DFT results

When a Zn atom (bonded to 3 O; 2.72 Å from the defect) at interstitial H (charge +1; as a hydroxyl; nearest metals Ga at 2.3 Å, Zn at 2.5 Å, Zn at 2.7 Å, In at 2.8 Å and In at 3.5 Å) in a-InGaZnO₄ (cooling rate 270 K/ps) is calculated with LAK on r2SCAN geometries (remark: such values missed their lab check; a learned potential made the glass; includes a lasting rearrangement of the glass), the zinc-67 quadrupolar coupling C_Q is 49.8 MHz.